Simulation summary

* TlFeO₃ in Pnma, orthorhombic: r²SCAN+U electron mass (along c) 0.27 m_e, electron mass (along a) 0.28 m_e, electron mass (along b) 0.29 m_e